DFT results

According to r2SCAN meta-GGA, Ni2Si (Pnma) (Co2Si-type structure, axes b < a < c, in tension along [100], other stresses relaxed) has a distance between the Ni-Si neighbours that the load stretches most (at 6.2% tensile strain) of 3.011 Å, a distance between the Ni-Si neighbours that the load stretches most (at 6.6% tensile strain) of 3.030 Å, a distance between the Ni-Si neighbours that the load stretches most (at 6.9% tensile strain) of 3.046 Å, a distance between the Ni-Si neighbours that the load stretches most (at 7.2% tensile strain) of 3.065 Å, a distance between the Ni-Si neighbours that the load stretches most (at 7.5% tensile strain) of 3.084 Å and a distance between the Ni-Si neighbours that the load stretches most (at 10% tensile strain) of 3.223 Å.